CaCu8As4(1 0 1) surface [I4/m], 7.1 Å film; HSE; calculated VBM–CBM gap 0.00 eV
Zr3NbPd2, (110)-cut slab, about 10 Å thick ({110} on the underlying cubic axes); HISS; calculated VBM–CBM gap 0.00 eV
NbCo2Ga [Fm-3m]; PBEsol+DMFT; calculated VBM–CBM gap 0.00 eV
BaZrF6 [Cmme], (110) surface, 12.6 Å film; r²SCAN+D3(BJ)-ATM; calculated VBM–CBM gap 6.94 eV
VMo3Ru12 [Imm2]; HSE; calculated VBM–CBM gap 0.00 eV
CsRbPtBi2 [Cmcm]; r²SCAN+rVV10; calculated VBM–CBM gap 0.62 eV
Pd8AuSn2(0 0 1) surface [Immm], 17.9 Å film; SG4; calculated VBM–CBM gap 0.00 eV
Mg5Se4Te(1 0 0) surface [I-4m2], 8.6 Å film; rVV10; calculated VBM–CBM gap 1.88 eV
Ta5Mo2, (001)-cut slab, about 14 Å thick ({310} on the underlying cubic axes), with Nb for the outermost Ta; HSE; calculated VBM–CBM gap 0.00 eV
WFe2Ni(1 0 0) surface [I-4m2], 3.6 Å film; HSEsol; calculated VBM–CBM gap 0.00 eV
Cu2SiSe3 [Cc]; GGA-PBEsol; calculated VBM–CBM gap 0.30 eV
Ti5RhPd4 [P4/mmm], (101) surface, 8.4 Å film; rVV10; calculated VBM–CBM gap 0.00 eV
cristobalite silicon(IV) oxide(1 0 1) surface [P41212], 4.1 Å film; HISS; calculated VBM–CBM gap 8.41 eV [experiment: bulk SiO2 (phase not stated): band gap = 9.0 eV (indirect)]
Hf3PdNiCuAl3 [P-6]; r²SCAN; calculated VBM–CBM gap 0.00 eV
Li2MgZnN2 [R3m], (11-20) surface, 8.7 Å film; HSE; calculated VBM–CBM gap 1.95 eV
Ti2V3C4 [C2/m]; r²SCAN; calculated VBM–CBM gap 0.00 eV
Nb2MoGe6(0 0 1) surface [C222], 6.7 Å film; HSE; calculated VBM–CBM gap 0.00 eV
NbSnPb [Cc]; HSE; calculated VBM–CBM gap 0.00 eV
CsNa2TaS4 [I-42m], (100) surface, 7.2 Å film; TM; calculated VBM–CBM gap 2.81 eV
MgIrRhAl [F-43m], (110) surface, 8.5 Å film; HSE12s; calculated VBM–CBM gap 0.00 eV
TiCoAl5 [P4/mmm]; HSE; calculated VBM–CBM gap 0.00 eV
SrTiF6 [Fm-3m]; HSE; calculated VBM–CBM gap 7.22 eV
AgZnPS3O [P1]; sX-LDA; calculated VBM–CBM gap 3.27 eV
Cu7Al6(10-11) surface [R-3m], 8.3 Å film; r²SCAN; calculated VBM–CBM gap 0.00 eV
Ca5In [P-1]; HSE; calculated VBM–CBM gap 0.00 eV
LaCoN3 [P-1]; HSE (remark: doubtful: the k-points may have missed a band edge, or a crossing of bands); calculated VBM–CBM gap 1.57 eV
cadmium monoxide (CdO) [P63/mmc]; HSE12; calculated VBM–CBM gap 1.52 eV [experiment: CdO (phase not stated): band gap = 0.84 eV (indirect)]
Pb4CdS5(1 1 0) surface [I4], 6.5 Å film; HSE; calculated VBM–CBM gap 2.49 eV
ZrNbV4Ir2 [Pm]; MS1; calculated VBM–CBM gap 0.00 eV
Mg2GaGe(0 1 0) surface [P21/m], 4.0 Å film; SOGGA; calculated VBM–CBM gap 0.00 eV
Fe2Rh3Cu [P-3m1]; HSE; calculated VBM–CBM gap 0.00 eV
La2YSb2 [P4/mbm]; MN15-L; calculated VBM–CBM gap 0.00 eV